{"compound": "Nb on Mo's site in free-standing monolayer MoSSe (Janus 2H)", "method": "dielectric-dependent range-separated hybrid r²SCAN", "remark": "a charge is only barely stable; such values missed their lab check", "(0/+1) thermodynamic transition level above the valence band edge [eV]": 0.13, "donor ionization energy (0/+1) [eV]": 2.46, "Fermi-level position of the +1/0 charge-state transition, with the vacuum level as zero [eV]": -6.21}
{"compound": "elemental silicon", "system": "complex of an interstitial Co atom and substitutional Sn, charge +1, spin 1, about C2v symmetry, nucleus: Si with 4 Si at 2.35 to 2.36 Å, 4.48 Å from the atom with the most spin, mean of 2 alike", "method": "HSE06", "remark": "the isotropic part lacks core polarization", "weakest principal silicon-29 hyperfine coupling [MHz]": -3.08, "²⁹Si principal hyperfine coupling constant (intermediate in magnitude) [MHz]": -3.22, "largest-magnitude principal value of the ²⁹Si hyperfine tensor [MHz]": -4.47}
{"compound": "baddeleyite (zirconium(IV) oxide)", "system": "complex of a Ti atom occupying a Zr lattice site and a Si atom occupying a Zr lattice site, charge -1, spin 1/2, about C1 symmetry, nucleus: O with 1 Ti at 2.01 Å and 2 Zr at 2.08 to 2.12 Å, 2.01 Å from the atom with the most spin", "method": "HSE06", "p-projected spin magnetization within the atom's PAW sphere [electrons]": -0.003}
{"compound": "clean Ge(001)-2×1", "system": "reaction B(CH3)3(g) → B(CH3)2* + CH3* (dissociative adsorption; the two halves go to the two atoms of one dimer) at whichever two nearby dimer atoms give the lowest path (bare Ge and bare Ge), 2.56 nm² cell", "method": "r²SCAN+rVV10", "R(B-Ge) in the transition-state geometry, new bond [angstrom]": 2.30, "R(C-Ge) in the transition-state geometry, new bond [angstrom]": 2.17, "R(B-C) in the transition-state geometry, bond broken [angstrom]": 1.94, "ν_i(TS), lower bound [cm^-1]": 270}
{"compound": "elementary step SiH3N(CH3)2* → SiH2N(CH3)2* + H* on the Cp-precovered (4.0 per nm²) Si-terminated CoSi2(111) surface", "system": "1.49 nm² surface supercell", "method": "harmonic transition-state theory on r²SCAN+rVV10//rev-vdW-DF2", "remark": "the same calculation in rev-vdW-DF2 missed its lab check on clean surfaces' barriers; the layer has a lower arrangement that the search missed; the saddle has no imaginary mode on a rigid slab; the layer rearranges into a higher form than its reference, and a lower one may exist; may be too fast, as any rise to the separated fragments isn't counted", "log10 of the reactive sticking coefficient at 300 °C, neglecting site blocking by the layer": -10.8}
{"compound": "rutile titanium(IV) oxide", "space_group": "P4_2/mnm, no. 136", "system": "Ru atom occupying a Ti lattice site, overall spin moment 1 μB when the defect charge is +3, 2 μB when it is +2", "method": "DD-r²SCAN", "remark": "depends on the cell's size; the host also self-traps holes; such values missed their lab check", "vertical optical transition energy for hole ionization at q = +3 [eV]": 1.19}
{"compound": "C_O with added H near the a-HfO2/a-InGaZnO4 interface", "system": "d_int = 3.7 Å (in a-InGaZnO4, from interface #2)", "method": "HISS", "remark": "one site in one model; one charge is only metastable; the passivant doesn't stay bonded at the defect; includes a wider rearrangement of the stack; its depth differs with its charge; the same calculation in HSE06 missed its lab check", "Fermi level above the amorphous InGaZnO4 VBM at which charge states +5 and +4 have equal formation energy [eV]": 6.64}
{"compound": "amorphous In-Ga-Zn oxide (In:Ga:Zn = 5:1:3)", "system": "O atom (bonded to 2 In, 1 Ga and 1 Zn; 3.16 Å from the defect) at an O vacancy holding two H (charge 0; as two H on metals; the missing O was bonded to 2 In, 1 Ga and 1 Zn; nearest metals Zn at 2.1 Å, Ga at 2.1 Å, In at 2.2 Å, In at 2.3 Å and In at 3.4 Å)", "method": "r2SCAN", "remark": "not checked against measurements; a learned potential made the glass; with the core hole its sign may differ", "O 1s XPS binding energy shift (initial-state approximation) referenced to the mean of all O sites in the defect-free film [eV]": 0.11, "initial-state ΔBE(O 1s) vs. the same atom without the defect [eV]": 0.07}